Formula	Space group	Case	Method	Remark	Result	measured
calcium vanadium oxide CaV3O8	#11	-	r2SCAN+U, from the elastic constants	-	longitudinal sound speed of a polycrystal 6.41 km/s; shear sound speed of a polycrystal 3.67 km/s; Debye temperature from the elastic constants 510 K	-
hafnium zirconium carbide HfZr2C3	#164	-	the Boltzmann equation for a metal (on r2SCAN's electron-phonon coupling, with PBEsol's spin-orbit correction)	-	mean free path of electrons at 300 K in r2SCAN, with any correction for spin-orbit coupling 24.4 nm; phonon-limited resistivity at 300 K in r2SCAN, with any correction for spin-orbit coupling 16.18 μΩ cm; resistivity at 300 K of a square wire 8 nm wide in r2SCAN, with any correction for spin-orbit coupling 60.3 μΩ cm; Drude lifetime of the electrons at 300 K in r2SCAN, with any correction for spin-orbit coupling 28.9 fs; ratio of the highest to the lowest resistivity by direction in r2SCAN, with any correction for spin-orbit coupling 1.00; phonon-limited resistivity at 300 K along the best direction in r2SCAN, with any correction for spin-orbit coupling 16.16 μΩ cm	-
calcium aluminum oxide Ca3Al2O6	#146	-	HSE06	-	theoretical least direct gap 5.25 eV	-
Na2HgPb	Cmcm	(011) surface	r2SCAN+rVV10	-	surface energy 0.5 J/m2	-
pyrochlore Sn2Bi2O7	#227	-	HSE06	-	theoretical least direct gap 4.22 eV; theoretical band gap with spin-orbit coupling 3.38 eV; density 8.56 g/cm³; energy above competing phases 30 meV/atom	Sn2Bi2O7 (phase not stated): optical gap 2.75 eV (Tauc plot, hydrothermal powder, UV-vis diffuse reflectance)
MnSr2SbO6	#87	-	Boltzmann equation in r2SCAN	without scattering by spins	ratio of the best direction's lattice thermal conductivity to the worst's at 300 K by the Boltzmann equation in r2SCAN 1.21; lattice thermal conductivity in r2SCAN at 300 K in the worst direction 3.92 W/(m K); mean lattice thermal conductivity at 300 K by the Boltzmann equation in r2SCAN 4.46 W/(m K)	-
intermetallic Ti3VMo (10-2) surface	#11	-	r2SCAN	-	work function 3.8 eV	-
thallium lead oxide Tl2PbO4	#227	-	r2SCAN	-	formation energy -0.9 eV/atom	-
BiGeSbO6	#149	-	r2SCAN	-	lattice thermal conductivity along a at 300 K by the Boltzmann equation in r2SCAN 6.99 W/(m K); lattice thermal conductivity along b at 300 K by the Boltzmann equation in r2SCAN 6.99 W/(m K); lattice thermal conductivity along c at 300 K by the Boltzmann equation in r2SCAN 4.83 W/(m K); free path beyond which half of the heat is carried at 300 K by the Boltzmann equation in r2SCAN 18.0 nm; mean lattice thermal conductivity with one isotope of each element at 300 K by the Boltzmann equation in r2SCAN 6.31 W/(m K); share of the heat-carrying phonons' scattering that is by four-phonon collisions at 300 K by the Boltzmann equation in r2SCAN 9.8 %	-
Ba3Al2Sn2	Immm	-	r2SCAN+rVV10	-	bulk modulus 35 GPa	-
magnesium copper silicide Mg2Cu3Si	#194	-	r2SCAN	-	root-mean-square Fermi velocity 8.48 10⁵ m/s; plasma frequency along a 4.58 eV; plasma frequency along b 4.58 eV; plasma frequency along c 6.57 eV	-
strontium manganese ruthenium oxide Sr10MnRu4O20	#139	-	r2SCAN	-	shear modulus 79 GPa; Young's modulus 200 GPa	-
Sc2GeO5	C2/c	-	an optimally tuned hybrid (PBE-based)	-	tuned share of exact exchange at short range 29.9 %; spread of the Wannier function that it's tuned on 0.95 Å²	-
intermetallic Mn4Co3	#148	-	r2SCAN	-	volume 12 Å³/atom	-
MgCu2GeSe4	#31	-	r2SCAN, of the electrons alone, at long wavelengths	-	birefringence 0.195; refractive index 2.959	-
niobium aluminum carbide Nb5Al2C3	#166	-	optB88-vdW	-	volume 14 Å³/atom	-